Computed values

rev-vdW-DF2 gives CuSiS2Se (C2/m) a mass density of 3.776 g/cm^3, a mean nearest-neighbor separation of 2.214 angstrom, a cell length a of 12.71 angstrom, a unit-cell parameter b of 3.409 angstrom, a lattice parameter c of 9.558 angstrom and a ∠(a, c) of the conventional cell of 94.28 deg.
GGA-PBEsol predicts that Fe3PdPtNi7 (Pmmm) has a bulk elastic modulus of 224 GPa.
GGA-PBEsol gives CrPSiO (Pmc2_1) (90° spiral spin structure) (remark: doubtful) an energy relative to the ferromagnetically initialized state of -77.15 meV per Cr atom.
GGA-PBEsol predicts that Cd2Zn3Se3Te2 (Cm) has a formation enthalpy of -0.51 eV/atom.